Computed values

compound  symmetry  system  theory  result
palladium  -  (10-10) film, approximately 14 Å thick, with Ag on the outermost Pd sites  DFT-PBE  mean distance to the nearest neighbour 2.766 Å; height between the outermost atoms 12.99 Å; distance from a replaced site to the nearest atom of the rest of the film 2.844 Å
NiTi2  -  (111) film, about 10 Å thick, with W for the outermost Ti  DFT-PBE  mean distance to the nearest neighbour 2.453 Å; height between the outermost atoms 7.408 Å; distance from a replaced site to the nearest atom of the rest of the film 2.386 Å
rhombohedral Li2TaNbO6  R-3  (11-20)-oriented surface, film 7.7 angstroms in thickness  DFT-PBEsol  mean distance to the nearest neighbour 1.921 Å; distance between the film's outermost nuclei 7.328 Å; shortest distance between two atoms 1.771 Å
monoclinic Co2InSb  C2/m  (100)-oriented surface, film 18.1 angstroms in thickness  DFT-PBEsol  mean distance to the nearest neighbour 2.510 Å; distance between the film's outermost nuclei 16.52 Å; shortest distance between two atoms 2.450 Å